DFT results

With HSE06+D3, we obtain for Bi₃ScSb₂Te₉ (P3m1) (+1% axial strain along [112̄0] at fixed cross-section) a calculated smallest direct gap of 0.637 eV, an energy relative to the unstrained cell of 0.701 meV/atom and a uniaxial stress, positive in tension of 0.688 GPa.

With DFT-r2SCAN, we obtain for intermetallic MnCo₄Pt (P2/m) a density of states within about 0.2 eV of the Fermi level of 0.642 states/eV per atom, a spin polarisation near the Fermi level of -50.72 % and a largest spin moment on one atom of 3.694 μB.

With DFT-r2SCAN, we obtain for SnY₄SbS₂ (P2/m) a lattice constant a of 7.208 Å, a lattice constant b of 4.166 Å, a lattice constant c of 7.235 Å, a density of 5.352 g/cm³, a mean distance to the nearest neighbour of 2.911 Å and a β of the conventional cell of 109.5 °.

Calculations on Ca2Cu (Pnma) with PBEsol+D3(BJ) yield a density of states within about 0.4 eV of the Fermi level of 0.711 states/eV per atom.